Calculated properties

trigonal LiRhSe$_2$ (lithium rhodium selenide) (P$\bar{3}$m1), (10$\bar{1}$0) face, d$_{slab}$ = 13.0 Å
functional: N12
E$_{surf}$: 0.69 J/m^2

tetragonal intermetallic La$_3$Zn$_2$Al(110) (P4/mmm), d$_{slab}$ = 7.8 Å
functional: r²SCAN+SOC
workfunction: 3.11 eV

Ba2HoTaO6 (Fm-3m)
functional: DFT (r2SCAN)
maximum local spin moment: 3.881 Bohr magnetons

α-GeSe (Pnma), Co substituting for Ge, 1 in 16
functional: rVV10
substitution energy: 1.39 eV

orthorhombic Au1 In1 La3 Mg2 Pt2 (Amm2), neutral native La interstitial ($\mathrm{La_{i}}$), pure-element reservoirs, 36-atom supercell
functional: WC
remark: doubtful: it includes the strain energy of another functional's geometry
defect formation enthalpy ΔH$_f$: 2.83 eV

Sc4Pd5Ag (P4/mmm), (110) surface, 7.0 Å film
functional: hybrid DFT (HSE06)
workfunction: 3.85 eV

tetragonal Ba$_2$CuAuO$_4$ (barium copper gold oxide) (P4/mmm), neutral native Cu interstitial ($\mathrm{Cu_{i}}$), supercell size: 32 atoms
functional: HSE12s
remark: doubtful
net spin magnetization integrated over the cell: 3.011 Bohr magnetons

TiAuTl (F-43m)
functional: hybrid DFT (HSE06)
longitudinal sound velocity v$_l$ (polycrystalline): 3.741 km s⁻¹
transverse elastic wave velocity in the polycrystal: 1.781 km s⁻¹
Debye temperature derived from elastic moduli: 215.5 K

AlB2-type BaGa$_2$
functional: DFT (r2SCAN)
density of states N(E) averaged over approximately E$_F$ ± 0.4 eV: 0.510 states/eV per atom

monoclinic intermetallic Mn$_5$Co$_2$(100) (C2/c), d$_{slab}$ = 10.7 Å
functional: MEAM (force field)
E$_{surf}$: 1.75 J/m^2

monoclinic intermetallic Au$_3$In$_2$Sn(010) (P2$_1$/m), d$_{slab}$ = 3.8 Å
functional: DFT (PBEsol)
remark: doubtful
density of states N(E) averaged over approximately E$_F$ ± 0.2 eV: 0.481 states/eV per atom

orthorhombic ordered MoS$_{1.5}$Te$_{0.5}$ (Pmc2$_1$), freestanding sheet, 3L
functional: rVV10
cleavage energy: 0.56 J/m^2

monoclinic ordered NbAs$_{0.5}$P$_{0.5}$ (C2)
functional: DFT (r2SCAN)
a-axis length: 4.811 angstrom
unit-cell parameter b: 11.61 angstrom
lattice parameter c: 7.597 angstrom

rhombohedral LiCrSe$_2$ (lithium chromium selenide) (R$\bar{3}$m), (11$\bar{2}$0) face, d$_{slab}$ = 7.3 Å
functional: HISS
ionization potential: 5.76 eV

rhombohedral C1 Hf2 Sb1 (R$\bar{3}$m), Si dopant on a Sb site ($\mathrm{Si_{Sb}}$), site fraction 1/7
functional: optB88-vdW
remark: doubtful: it includes the strain energy of another functional's geometry
substitution energy: 0.05 eV

orthorhombic ordered In$_{0.6}$Ga$_{0.4}$P (Imm2), neutral Cu interstitial defect ($\mathrm{Cu_{i}}$), pure-element reservoirs, 30-atom supercell
functional: DFT (r2SCAN)
defect formation enthalpy ΔH$_f$: 2.15 eV